| Crystal | Symmetry | Case | Theory | Remark | Result |
|---|---|---|---|---|---|
| GaAs | - | chromium at the gallium position, charge 0, spin 3/2, about C3v symmetry, nucleus: As with 3 Ga at 2.44 to 2.47 Å and 1 Cr at 2.46 Å, 2.46 Å from the atom with the most spin, mean of 3 alike | HSE06 | the isotropic part lacks core polarization; in a test radical the isotropic part was over 25% off the all-electron value | smallest-magnitude principal value of the ⁷⁵As hyperfine tensor -33.1 MHz; intermediate-magnitude principal value of the ⁷⁵As hyperfine tensor -36.3 MHz; ⁷⁵As hyperfine principal component Azz (largest in magnitude) -86.4 MHz |
| TMS-functionalized α-cristobalite SiO2(101) with 2.4 O-TMS and 2.4 OH per nm² | - | F atom (in F3S; bonded to S; F-S 1.73 Å; one of 2 alike) of reacted SF4 (split into CH3F3S (with CH3 from the slab, with no bond to the surface) and F (on Si)), at a coverage of 0.61/nm² | r2SCAN ΔSCF on r2SCAN+rVV10 geometries | its lab check passed, but had no case like this; one of several forms of this termination; other products may be lower | EB(F 1s) (adsorbate-free surface E_vac = 0, calibrated to one experimental line) 689.99 eV |
| polar orthorhombic (Pca21) ZrO2 with Tb on 12.5% of the cation sites and compensating vacancies on 3.12% of the O sites | - | stress-free, one quasi-random Zr28Tb4O62 cell | r2SCAN+rVV10 | a more distorted form of the stress-free polar phase is lower | Bader charge of Tb (average) 2.21 e; Bader charge of Zr (average) 2.68 e; Bader charge of O (average) -1.35 e |
| CdTe | F-43m | substitutional Sn on the Cd site at the Te-core 30° Shockley partial, b = 1/6⟨112⟩, ξ ∥ ⟨110⟩, slip plane (111), lowest-energy core configuration found, one defect every 18.5 Å along the line | HSE06 on r2SCAN geometries | the same calculation in r2SCAN missed its lab check in Si | binding energy to the dislocation in charge state 0 (positive = attractive) 0.42 eV |
| MgAl2O4 spinel | Fd-3m | sodium at the aluminum position, each chemical potential set to the energy per atom of the pure element | HSE06 | not checked against measurements | defect formation energy at the valence band maximum (q = +1) 9.50 eV; defect formation energy at the valence band maximum (q = 0) 9.95 eV |
| zinc-blende GaSb | F-43m | interstitial H, charge +1, atom: Ga with 1 H at 1.81 Å and 3 Sb at 2.62 Å, 1.8 Å from the defect | PBEsol ΔSCF on r2SCAN geometries | such values missed their lab check, which had only other elements; one k-point can split like atoms by about 0.3 eV; less sure, as charge may have moved towards the hole | Ga 2p core-level shift relative to the perfect crystal 0.51 eV |
| In/1H-MoTe2 free-standing monolayer with one Te2 double vacancy, both Te atoms of a column removed (one In atom) | - | - | rev-vdW-DF2 on r2SCAN+rVV10 geometries | not checked against measurements; the top is a crossing of two electronic states; assumes that the spin changes freely; leaving the opening costs more; at its deepest site the atom has taken the place of one Mo, which it pushed off | through-plane migration barrier across the sheet from the deepest site 1.13 eV |
| OH-covered Al/Cu-terminated η2-CuAl(001) surface (axes b < c < a) | - | 1.23 nm² surface supercell | rev-vdW-DF2 | the surface itself rearranges; lies above a mixture of thinner and denser layers in rev-vdW-DF2 | work function of the adsorbate-covered surface at 2.4 per nm² 3.90 eV; q_Bader per adsorbate (average, 2.4 nm⁻²) -0.90 e |
| BaF2(111) | - | reaction Ba(CH3)2* → Ba vacancy + Ba(CH3)2(g) at a top Ba atom (originally bonded to 7 F), 1.48 nm² cell | RPBE//r2SCAN+rVV10 | not checked against measurements | desorption energy of the volatile etch product 3.47 eV |
| amorphous As2Se3 | - | reaction As-Se + HF → As-F + H-Se of one molecule with one As-Se bond, at one 2.41 Å bond picked as typical, with the attacked As bonded to 3 Se, and the leaving Se to 2 As at an angle of 94° to the bond | PBE0-D3(BJ) on r2SCAN+rVV10 geometries | a learned potential made the glass; the highest of 2 saddles | calculated transition-state band gap at Γ 2.42 eV |
| Ru(0001) with no preadsorbed species | - | band of the in-plane vibration of H bonded to three Ru (2 modes per cell) at the reacting site after the step Me* → CH2* + H* (earlier: Me is adsorbed alone), 1.0 nm² supercell | r2SCAN+rVV10 | such values missed their lab check in r2SCAN+rVV10; the product may have lower forms | harmonic band position averaged over modes with intensities as weights 749 cm⁻¹; harmonic wavenumber after deuteration (H → D) 532 cm⁻¹ |
| amorphous Ga-Zn oxide (Ga:Zn = 2:1) | - | O atom (bonded to 4 Ga; 2.92 Å from the defect) at an O vacancy holding two H (charge +2; as one H on metal and a hydroxyl; the missing O was bonded to 2 Ga and 1 Zn; nearest metals Ga at 1.8 Å, Ga at 1.9 Å, Zn at 3.2 Å, Ga at 3.4 Å and Ga at 3.5 Å) | LAK on r2SCAN geometries | such values missed their lab check; a learned potential made the glass | C_Q(¹⁷O) -1.54 MHz |
| vapor-phase conversion of WO2Cl2 and GeH3 into WO2Cl and GeH3Cl by an abstraction mechanism | - | - | ωB97M-V//ωB97X-D3(BJ) | this method missed its lab check on activation energies; the saddle lies below the separated products; strong spin-orbit coupling is left out | enthalpic barrier at 298 K from infinitely separated reactants along the doublet reaction path 10.5 kJ/mol |
| added nitrogen atom in amorphous TaC | - | one simulation box, in the deepest energy well, surrounded by Ta at 1.92, 2.05 and 2.06 Å | r²SCAN | a most stable site has a host atom moved to another place, and a lower one may have been missed; a learned potential made the glass | net Bader charge of the nitrogen atom -1.51 e; approximate partial atomic volume of nitrogen 3.8 Å³; greatest distance moved by a host atom (one of the carbon atoms) 5.10 angstrom |
| bulk InSb (F-43m) in which 3.12% of the antimony sites are occupied by tin (impurity density 4.5×10²⁰ cm⁻³) | - | periodic dopant array, charge state q = 0, cell fixed to the undoped r2SCAN+rVV10 lattice, no SOC | TASK on r2SCAN geometries | the same calculation in HSE06 missed its lab check | calculated Eg(charged) − Eg(neutral) for the undoped host with as many holes in jellium 0.003 eV; shift of the absorption edge to higher energy in the dopant-free host with the same number of holes in jellium 0.410 eV; conductivity effective mass of the undoped host with an equal hole concentration in jellium 0.364 mₑ; unscreened ħω_p (undoped host, same hole concentration in jellium) 1.31 eV |
| initially clean W(110) surface with F at a coverage of 4.7 × 10¹⁴ cm⁻² | - | recoil ejection of F from the surface, F atom 0.12 Å below the topmost atom, with 3 F-W bonds to the surface, recoil along the outward surface normal, 0.85 nm² cell, 0 K | r2SCAN molecular dynamics | this method missed its lab check on differences between elements' cohesive energies | energy threshold for recoil-induced ejection (E_thr) 5.28 eV; recoil threshold in units of the frozen-atom removal energy 1.02 |